Calculated properties

r2SCAN+rVV10 predicts that CuZn(110) deposited on Nb-terminated 211 MAX-structured Nb$_{2}$AlC(0001) has a work of separation of 4.09 J m-2, a work of adhesion (capped at twice the metal surface energy) of 3.23 J m-2, an angle of contact of 0 degrees and a vertical distance across the interface of 2.25 angstrom.

r2SCAN+rVV10 predicts that Ta(110) deposited on Zr-terminated orthorhombic perovskite-structured SrZrO$_{3}$(101) (remark: this method failed a lab check: a work of adhesion's change between two substrates) has a work of separation of 1.98 J m-2, a work of adhesion (capped at twice the metal surface energy) of 1.98 J m-2 and an angle of contact of 108 degrees.

r2SCAN+rVV10 predicts that the CoPt(100)/Ir$_{2}$Si(010) interface has a work of separation of 4.19 J m-2, a shortest nearest-neighbour distance across the interface of 2.45 angstrom and a Φ(CoPt) − Φ(Ir$_{2}$Si) of -0.46 eV.

r2SCAN+rVV10 gives the PdCu$_{3}$(100)/BaHfN$_{2}$(001) interface (remark: this method failed a lab check: work of separation) a work of separation of 1.20 J m-2.

r2SCAN+rVV10 predicts that the TiB(101)/Ta$_{2}$B(101) interface has a work of separation of 4.17 J m-2, a shortest nearest-neighbour distance across the interface of 2.19 angstrom and a Φ(TiB) − Φ(Ta$_{2}$B) of -0.24 eV.

r2SCAN+rVV10 gives the Hf$_{5}$Te$_{4}$(110)/SrTa$_{2}$O$_{6}$(100) interface (remark: this method failed a lab check: work of separation) a work of separation of 0.83 J m-2.

r2SCAN+rVV10 gives Ag(001) deposited on rock salt-structured KBr(001) (remark: this method failed a lab check: a work of adhesion's change between two substrates) a work of separation of 0.39 J m-2, a work of adhesion (capped at twice the metal surface energy) of 0.39 J m-2 and an angle of contact of 135 degrees.

r2SCAN+rVV10 predicts that Cu(001) deposited on B-terminated aluminium diboride-structured HfB$_{2}$(0001) has a work of separation of 4.07 J m-2, a work of adhesion (capped at twice the metal surface energy) of 4.04 J m-2, an angle of contact of 0 degrees and a vertical distance across the interface of 1.81 angstrom.

r2SCAN+rVV10 gives the Hf(0001)/GaP(110) interface (remark: this method failed a lab check: work of separation) a work of separation of 2.86 J m-2.

r2SCAN+rVV10 gives Pb(001) deposited on molybdenum disilicide-structured MoSi$_{2}$(001) a work of separation of 1.40 J m-2, a work of adhesion (capped at twice the metal surface energy) of 0.93 J m-2, an angle of contact of 0 degrees and a vertical distance across the interface of 2.44 angstrom.

r2SCAN+rVV10 gives the monoclinic Al$_{2}$O$_{3}$(100)/Sr$_{2}$NI(0001) interface a work of separation of 0.17 J m-2, a shortest nearest-neighbour distance across the interface of 3.45 angstrom and an interface dipole Δ of 0.23 eV.

r2SCAN+rVV10 gives the PbSe(100)/RbCl(100) interface a work of separation of 0.27 J m-2, a shortest nearest-neighbour distance across the interface of 3.18 angstrom and an interface dipole Δ of 0.46 eV.